Calculated properties

crystal & space group & system & theory & remark & result & lab value \\
\hline
ε-Ti₂N & - & biaxially strained by -1% in the (001) plane & PBE & - & lattice parameter a 4.905 Å; lattice parameter c 3.050 Å; calculated density 4.966 g cm⁻³; average distance from each atom to its closest neighbor 2.057 Å; distance from titanium to the closest atom in its first coordination shell 2.057 Å; distance from Ti to its farthest first-shell neighbor 2.078 Å & unstrained Ti2N (P42/mnm): density = 4.91 g/cm³ (X-ray density); unstrained Ti2N (rutile, P42/mnm): a = 4.945, c = 3.034 Å \\
KBiHf₂O₆ & Pmm2 & - & PBE & - & lattice parameter a 4.119 Å; unit-cell edge length b 8.343 Å; lattice parameter c 4.183 Å; calculated density 8.098 g cm⁻³; average distance from each atom to its closest neighbor 2.155 Å & - \\
Li₂SrSiO₄ & P3₁21 & - & PBEsol & - & lattice parameter a 5.012 Å; lattice parameter c 12.42 Å; calculated density 3.569 g cm⁻³; average distance from each atom to its closest neighbor 1.833 Å; distance from lithium to the closest atom in its first coordination shell 1.931 Å; distance from Li to its farthest first-shell neighbor 2.005 Å & a = 5.023, c = 12.457 Å \\
GaAlN2 & P3m1 & - & PBE & - & lattice parameter a 3.174 Å; lattice parameter c 10.28 Å; calculated density 4.617 g cm⁻³; average distance from each atom to its closest neighbor 1.926 Å; distance from nitrogen to the closest atom in its first coordination shell 1.910 Å; distance from N to its farthest first-shell neighbor 1.987 Å & - \\
Sc2AlIn3N6 & P1 & at 7.5 GPa & PBE & - & lattice parameter a 5.927 Å; unit-cell edge length b 5.937 Å; lattice parameter c 6.404 Å; calculated density 5.451 g cm⁻³; average distance from each atom to its closest neighbor 2.005 Å; distance from indium to the closest atom in its first coordination shell 2.108 Å & - \\
CsPbI₃ & I4/mcm & - & PBEsol & - & lattice parameter a 8.612 Å; lattice parameter c 12.69 Å; calculated density 5.086 g cm⁻³; average distance from each atom to its closest neighbor 3.302 Å; distance from iodine to the closest atom in its first coordination shell 3.156 Å; distance from I to its farthest first-shell neighbor 3.173 Å & - \\
Al₂PAs & R3m & biaxially strained by -3% in the (0001) plane & PBE & - & lattice parameter a 3.853 Å; lattice parameter c 39.54 Å; calculated density 3.132 g cm⁻³; average distance from each atom to its closest neighbor 2.386 Å; distance from phosphorus to the closest atom in its first coordination shell 2.368 Å; distance from P to its farthest first-shell neighbor 2.383 Å & - \\
Co₂Ni₅ & Immm & uniaxially strained by -1% along [100] & PBEsol & - & lattice parameter a 2.416 Å; unit-cell edge length b 3.490 Å; lattice parameter c 17.13 Å; calculated density 9.456 g cm⁻³; average distance from each atom to its closest neighbor 2.416 Å; distance from nickel to the closest atom in its first coordination shell 2.416 Å & - \\
Al & - & - & PBEsol & - & lattice parameter a 4.014 Å; calculated density 2.770 g cm⁻³; average distance from each atom to its closest neighbor 2.839 Å & a = 4.05 Å (fcc, 298 K, X-ray diffraction), density = 2.702 g/cm³ (cubic) \\
ReMoO₆ & P4/mmm & P = 7.5 GPa & PBEsol & - & lattice parameter a 3.739 Å; lattice parameter c 7.487 Å; calculated density 5.998 g cm⁻³; average distance from each atom to its closest neighbor 1.862 Å; ⟨d⟩ from the Re site to its 6 NNs 1.863 Å & - \\
ZrSnS₂Se₂ & C2 & uniaxially strained by -3% along [010] & PBE & - & lattice parameter a 8.779 Å; unit-cell edge length b 10.23 Å; lattice parameter c 6.183 Å; calculated density 3.595 g cm⁻³; average distance from each atom to its closest neighbor 2.467 Å; distance from selenium to the closest atom in its first coordination shell 2.552 Å & - \\
cubic CsTlCl₃ & Fm3̄m & uniaxially strained by -3% along [111] & LDA & - & lattice parameter a 10.80 Å; calculated density 4.680 g cm⁻³; average distance from each atom to its closest neighbor 2.827 Å; distance from cesium to the closest atom in its first coordination shell 3.708 Å; distance from Cs to its farthest first-shell neighbor 3.877 Å; average transverse strain 1.357 % & - \\
K₃MnF₅ & P4/mbm & - & PBE+U & - & lattice parameter a 7.143 Å; lattice parameter c 6.584 Å & - \\
InGa2P3 & I-4m2 & +2.25% biaxial strain in the (110) plane & PBEsol & - & lattice parameter a 3.941 Å; lattice parameter c 17.20 Å; calculated density 4.321 g cm⁻³; average distance from each atom to its closest neighbor 2.412 Å; distance from indium to the closest atom in its first coordination shell 2.534 Å; distance from In to its farthest first-shell neighbor 2.534 Å & - \\
Fe₃Ni₂ & P4/mmm & - & PBE & - & lattice parameter a 2.498 Å; lattice parameter c 18.29 Å; calculated density 8.295 g cm⁻³; average distance from each atom to its closest neighbor 2.498 Å & - \\
LaYRu6Si4 & Pmmm & -2% biaxial strain in the (010) plane & PBEsol & - & lattice parameter a 3.549 Å; unit-cell edge length b 5.649 Å; lattice parameter c 9.389 Å; calculated density 8.351 g cm⁻³; average distance from each atom to its closest neighbor 2.504 Å; distance from silicon to the closest atom in its first coordination shell 2.366 Å & - \\
Li₃SbNi₂O₆ & C2/c & - & PBE & - & lattice parameter a 9.979 Å; unit-cell edge length b 9.079 Å; lattice parameter c 5.264 Å; calculated density 4.997 g cm⁻³; average distance from each atom to its closest neighbor 2.008 Å; β (conventional cell) 97.12 ° & - \\
MnFeCo & I4mm & - & PBEsol & doubtful & lattice parameter a 2.424 Å; lattice parameter c 10.42 Å; calculated density 9.212 g cm⁻³; average distance from each atom to its closest neighbor 2.423 Å; distance from cobalt to the closest atom in its first coordination shell 2.423 Å; distance from Co to its farthest first-shell neighbor 2.455 Å & - \\
Pb₂SiGeN₄ & P3m1 & biaxially strained by +2% in the (0001) plane & PBE+D3(BJ) & - & lattice parameter a 3.245 Å; lattice parameter c 14.32 Å; calculated density 7.261 g cm⁻³; average distance from each atom to its closest neighbor 1.946 Å; distance from lead to the closest atom in its first coordination shell 2.271 Å; distance from Pb to its farthest first-shell neighbor 2.275 Å & - \\
YSc₃InN₅ & I4mm & - & PBEsol & - & lattice parameter a 3.258 Å; lattice parameter c 22.93 Å; calculated density 5.575 g cm⁻³; average distance from each atom to its closest neighbor 2.236 Å & - \\
RuCoNi₂Si₈ & R3m & - & PBEsol & - & lattice parameter a 3.805 Å; lattice parameter c 38.08 Å; calculated density 5.237 g cm⁻³; average distance from each atom to its closest neighbor 2.313 Å; distance from ruthenium to the closest atom in its first coordination shell 2.374 Å; distance from Ru to its farthest first-shell neighbor 2.501 Å & - \\
TaWSe4 & P-3m1 & +1% biaxial strain in the (0001) plane & r²SCAN+D3(BJ) & - & lattice parameter a 3.410 Å; lattice parameter c 25.88 Å; calculated density 8.677 g cm⁻³; average distance from each atom to its closest neighbor 2.569 Å; distance from tungsten to the closest atom in its first coordination shell 2.553 Å; distance from W to its farthest first-shell neighbor 2.554 Å & unstrained W0.50Ta0.50Se2 (alloy, CdCl2 type, R-3m): density = 8.999 g/cm³ (powder, X-ray density) \\
Ge₇C & C2/m & biaxially strained by +1.5% in the (001) plane & PBEsol & - & lattice parameter a 12.73 Å; unit-cell edge length b 7.756 Å; lattice parameter c 9.079 Å; calculated density 5.332 g cm⁻³; average distance from each atom to its closest neighbor 2.191 Å; distance from carbon to the closest atom in its first coordination shell 2.044 Å & - \\
hcp Zn & P6₃/mmc & - & r²SCAN & - & lattice parameter a 2.592 Å; lattice parameter c 5.034 Å; calculated density 7.415 g cm⁻³; average distance from each atom to its closest neighbor 2.592 Å; distance from zinc to the closest atom in its first coordination shell 2.592 Å; distance from Zn to its farthest first-shell neighbor 2.592 Å & a = 2.665, c = 4.947 Å (hcp, 298 K), density = 7.13 g/cm³ (at STP) \\